Calculated properties

Task: estimate the HSE06 on r²SCAN geometries result for an O atom (bonded to 1 In, 1 Ga and 1 Zn; 3.17 Å from the defect) at an O vacancy holding two H (charge +2; as one H on metal and a hydroxyl; the missing O was bonded to 3 In and 1 Zn; nearest metals In at 2.0 Å, Zn at 2.1 Å, In at 2.3 Å, In at 2.7 Å and Ga at 3.1 Å) in non-crystalline In–Ga–Zn oxide with [In]:[Ga]:[Zn] = 4:2:3 (remark: such values missed their lab check; a learned potential made the glass).
Answer: C_Q(¹⁷O) 5.25 MHz

Task: estimate the RPBE//rev-vdW-DF2 result for the reaction CH2C(O)CHCHCHCH* + O* → CH2C(O)CHCCHCH* + OH* on Rh(111) (remark: not checked against measurements).
Answer: reaction energy relative to isolated adsorbed species, without coadsorbate interactions 0.30 eV

Task: estimate the DFT (r2SCAN) result for wurtzite AlN alloyed with In at 16.7% of cation sites, where In-containing and In-free basal cation planes alternate (Al40In8N48 supercell, cell relaxed to zero stress, no domain walls) (remark: not checked against measurements).
Answer: C11 360 GPa, C12 131 GPa, C13 103 GPa, C33 365 GPa and C44 103 GPa

Q: What does r²SCAN + T-matrix and Boltzmann transport give for the point defect As_Sb in AlSb (aluminium antimonide) (neutral point defects, number density 1·10²⁰ cm⁻³) (remark: this method missed its lab check)?
A: The average rate of phonon scattering by defects at 0.5 THz is 0.013 ns⁻¹, the average rate of phonon scattering by defects at 1 THz is 0.26 ns⁻¹, the average rate of phonon scattering by defects at 1.5 THz is 2.6 ns⁻¹, the average rate of phonon scattering by defects at 2 THz is 15 ns⁻¹ and the average rate of phonon scattering by defects at 3 THz is 61 ns⁻¹.

Task: estimate the r²SCAN+rVV10//rev-vdW-DF2 result for N(CH3)2 transfer from Al(N(CH3)2)3Cl* to the Al-terminated Al3Ti(110) surface to give Al(N(CH3)2)2Cl* and N(CH3)2* (remark: the same calculation in rev-vdW-DF2 missed its lab check).
Answer: reaction barrier measured from the adsorbed reactant 0.49 eV

Task: estimate the ωB97M-V//ωB97X-D3(BJ) result for the electron-impact fragmentation of MoF2Cl3 gas into the cation MoFCl3⁺ and the atomic anion F⁻ (remark: not checked against measurements).
Answer: 0 K thermochemical limit for the reaction 9.19 eV

Q: What does hybrid DFT (HSE06) give for the point defect V_Zr in monoclinic zirconium(IV) oxide (P21/c) (charge -3, spin 1/2, about C1 symmetry, nucleus: Zr with 7 O at 1.96 to 2.32 Å, 4.68 Å from the atom with the most spin) (remark: this charge is never the stable one; the isotropic part lacks core polarization)?
A: The anisotropic component (A∥ − A_iso)/2 of the ⁹¹Zr hyperfine tensor is -0.32 MHz.

Task: estimate the r²SCAN+rVV10 result for HfCl4 adsorbed on a full inhibitor layer of butyltrihydroxysilane (bound by Si(nBu)(OH)3 + NH2* → SiC4H11O3* + NH3; 3.4 per nm²), less one molecule per cell, on amorphous Si3N4 with 4.3 NH2 and 4.3 NH per nm² (1.16 nm² cell) (remark: not checked against measurements; one patch of a glass that a learned potential made; the reference layer relaxed to a lower form; the slab has a lower form).
Answer: energy change on adsorption of the intact molecule (negative if bound) -1.75 eV

Task: estimate the rev-vdW-DF2//r²SCAN+rVV10 result for the reaction CH3* + H* → CH4(g) (recombinative desorption) at two bonded surface atoms (Ge-CH3 and Sn-H) on otherwise hydrogen-terminated Ge(110) surface (1.36 nm² surface cell) (remark: not checked against measurements; the surface rearranged as it relaxed).
Answer: net reaction energy to the desorbed, separated products 0.16 eV, ΔEr to the adsorbed product state, prior to desorption 0.04 eV and ΔE_des of the gaseous product 0.13 eV

Task: estimate the r²SCAN-D4//ωB97X-D3(BJ) result for the product complex of the gas-phase silylation Cu(Me-amd) + Si2H6 → Cu(SiH3) + SiH3N(C(CH3)(NCH3))(CH3) (singlet; Me-amd: N,N'-dimethylacetamidinate) (remark: not checked against measurements).
Answer: ΔH_298 with respect to the isolated reactants -206.8 kJ mol⁻¹

Task: estimate the DFT (r2SCAN) result for an O atom (neighbours Ga at 1.84 Å (which has 4 O), Ga at 1.84 Å (4 O), Zn at 2.21 Å (4 O); 2.7 Å from the defect) at an O vacancy holding one H (charge +1; as H on metal; the missing O was bonded to 1 In and 2 Ga; nearest metals Ga at 2.0 Å, In at 2.0 Å, Ga at 2.4 Å, Ga at 3.5 Å and Zn at 3.5 Å) in non-crystalline In–Ga–Zn oxide with [In]:[Ga]:[Zn] = 2:3:1 (remark: not checked against measurements; a learned potential made the glass; without the cell's charged background, about 0.2 eV higher per unit of positive charge; with the core hole its sign may differ).
Answer: initial-state O 1s core-level binding energy shift relative to the O average in the defect-free film -0.18 eV and initial-state O 1s core-level shift (CLS) from the same atom's binding energy in the pristine structure 0.38 eV

Q: What does rev-vdW-DF2//r²SCAN+rVV10 give for the etch step (*Si)3SiF + HF(g) + H2O(g) → (*Si)2SiF2 + *SiH + H2O(g) (HF breaking the Si-Si back bond, with H2O as the proton's relay) on Si(111) capped by a monolayer of H, one on each topmost Si (1.15 nm² surface cell) (remark: not checked against measurements; other bonds change too)?
A: The ΔE_rxn (separated reactants → separated products) is -0.49 eV, the energy of reaction from the isolated reactants to the adsorbed products, without desorption is -0.69 eV and the energy change on desorption of the gaseous product is 0.20 eV.

Q: What does r²SCAN+rVV10//rev-vdW-DF2 give for the conversion of NH2* + O* to NH* + OH* on the N termination of ε-TaN(10-11) (remark: not checked against measurements)?
A: The reaction energy relative to isolated adsorbed species, without coadsorbate interactions is 0.48 eV.

Q: What does r²SCAN+rVV10 give for o-HfO2 (Pca2₁, polar) (film orientation (011), biaxial strain ε = 0%) (remark: not checked against measurements)?
A: The lattice parameter a is 5.231 Å, the cell length b is 5.018 Å and the unit-cell dimension along the c axis is 5.044 Å.

Task: estimate the DFT (r2SCAN) result for an O atom (bonded to 1 Ga and 2 Zn; 3.47 Å from the defect) at interstitial H (charge +1; as a hydroxyl; nearest metals In at 2.5 Å, Zn at 2.6 Å, Zn at 2.8 Å, Ga at 2.9 Å and Zn at 3.2 Å) in low-density amorphous structure of InGaZnO4 at 5.53 grams per cubic centimetre (remark: such values missed their lab check; a learned potential made the glass).
Answer: C_Q(¹⁷O) 4.61 MHz and ηQ 0.48

Q: What does r²SCAN with semicore states give for an O atom (bonded to 2 Ga and 1 Zn at 1.83 to 1.96 Å) (the lower in coupling of 2 such) in non-crystalline In–Ga–Zn oxide with [In]:[Ga]:[Zn] = 1:3:2 (quenched sample no. 7, free of defects) (remark: such values missed their lab check; a learned potential made the glass)?
A: The C_Q(¹⁷O) is 4.51 MHz.

Task: estimate the DFT (LDA) result for monoclinic HfO2, space group P21/c, doped with neodymium (6.25% of cation sites) and containing 1.56% compensating oxygen vacancies (on a (111) polar-phase template at +2% epitaxial strain, in its own energetically favored orientation, one Hf30Nd2O63 quasirandom configuration) (remark: not checked against measurements).
Answer: mean static dielectric constant at fixed strain 18.8, static ε^S33 in the film frame, long axis at ~55° and twofold axis at ~55° to the film normal, normal within the obtuse monoclinic angle 19.2, average high-frequency dielectric constant ε∞ 5.11, smallest eigenvalue of the static εr tensor at zero strain change 16.1, middle eigenvalue of the static dielectric tensor at fixed strain 19.5 and largest principal low-frequency dielectric constant, clamped (fixed strain) 20.8

Task: estimate the B3LYP-D4/C-PCM result for the transition state in the aqueous cleavage of the Al-O bond of AlF2(H2O)-OAl(OH)2(H2O) (a cluster model of Al2O3) by water (3 further explicit waters, in pure water, hydrolysis; at this point: Al-O breaks).
Answer: distance between the central Al and the leaving O 2.815 Å and unsigned wavenumber of the imaginary mode 99 cm^-1

Q: What does PBEsol + Landauer transport give for Ti at the (10-13)[1-210] symmetric tilt grain boundary in hcp Ru (substituting for Ru, 2.25 solute atoms per nm²) (remark: the same calculation in r2SCAN missed its lab check on pure metals' clean boundaries; may not be converged)?
A: The increase in resistance-area product over the clean boundary is 0.117 fΩ m², the resistance-area product is 0.437 fΩ m², the mean electron reflection probability is 43.3 % and the conductance per area from the Landauer formula is 0.9911 ×10¹⁵ S/m².

Q: What does HSE06 on r²SCAN+rVV10 geometries give for polar orthorhombic (Pca21) Hf0.5Zr0.5O2 with Sn on 12.5% of the cation sites (stress-free, one Hf14Zr14Sn4O64 SQS, homogeneous ferroelectric reversal, oxygen shifting across the cation planes via the Pbcm phase)?
A: The calculated band gap (at the transition state) is 5.33 eV.

Q: What does DD-RSH-CAM give for the point defect Ga_C in cubic diamond (carbon) (remark: this method missed its lab check)?
A: The most positive stable charge state is 1 e and the lowest charge state that is stable is -1 e.

Task: estimate the HSE06 on r²SCAN geometries result for an In atom (bonded to 6 O; 3.97 Å from the defect) at interstitial H (charge -1; as a hydroxyl; nearest metals Ga at 2.5 Å, Zn at 2.7 Å, In at 2.8 Å, Ga at 3.4 Å and Zn at 3.6 Å) in non-crystalline In–Ga–Zn oxide with [In]:[Ga]:[Zn] = 1:1:4 (remark: such values missed their lab check, which had only other elements; a learned potential made the glass; metals trap two of the electrons, and in HSE06 such forms are almost never as stable as charge +1; includes a lasting rearrangement of the glass).
Answer: ¹¹⁵In nuclear quadrupole coupling constant (C_Q) 70 MHz

Task: estimate the optB88-vdW//rev-vdW-DF2 result for the reaction WH2Cp2* + H* → WHCp2* + H2* on W(110) (remark: the same calculation in rev-vdW-DF2 missed its lab check; the barrier may be far too high, as the path may not begin at the reactant's lowest pose).
Answer: E_act vs. separately adsorbed reactants 5.40 eV

Q: What does DFT (PBEsol) give for the band of the bend of OH bonded to Si (mixed with the motion of the slab's own bonds; Si-O stretch of OH bonded to Si; 3 modes per cell) on Si0.5Ge0.5(100), with OH on each dimer's Si and H on its Ge, on alternate sides of the row (cell area 1.2 nm²) (remark: not checked against measurements; one random arrangement of the alloy; rough, from few k-points)?
A: The per-cell infrared absorption intensity summed over x and y in the surface plane is 340 km/mol.